4H-SiC(0001) surface with every top-layer Si capped by one H, after 12.2 H per nm² are exchanged for Br, 0.98 nm² slab cell by r2SCAN+rVV10 (remark: a rebuilt layer, which a real surface needn't reach; from a provisional projection; on the hexagonally stacked one of this polytype's two terraces) -> average ICOHP of the Br-Si bonds for added Br coordinated to 1 Si -7.22 eV, mean Br-Si bond order (ICOBI) for added Br bonded to 1 Si 0.95